Simulation summary

| compound | system | functional | remark | core-level C 1s binding-energy shift (relative to C bonded to 2 H, N and C in gaseous SiH2(NEt2)2) [eV] | initial-state part of the C 1s shift (relative to C bonded to 2 H, N and C in gaseous SiH2(NEt2)2) [eV] | final-state (screening) part of the C 1s shift (relative to C bonded to 2 H, N and C in gaseous SiH2(NEt2)2) [eV] |
|---|---|---|---|---|---|---|
| α-cristobalite SiO$_{2}$(101) surface with 4.9 single silanol groups per nm² | C atom (in a molecule with no bond to the surface; bonded to 2 H, N and C; one of 4 alike) of intact adsorbed SiH2(NEt2)2, areal coverage of 0.61 per square nanometer | r2SCAN ΔSCF on r2SCAN+rVV10 geometries | not checked against measurements | 0.46 | 1.02 | -0.56 |